Calculated properties

r²SCAN run on Ca6MnN5 in No. 193 finished: elongation of the Wulff polyhedron = 1, equilibrium crystal shape (ECS) flatness = 1.12, ⟨γ⟩_Wulff = 0.882 J m⁻², ΔEf (5 nm particle) = -0.899 eV/atom
r2SCAN+rVV10 run on CdZn4Te4Se in No. 44, native zinc interstitial (Zn_i) finished: binding energy for single-Zn insertion = -2.25 eV, intercalation voltage for one added Zn atom = -1.13 V, ΔV_rel(Zn_i) = 16.5 Å³, change in total magnetic moment of the cell on adding one Zn atom = 0.00 Bohr magnetons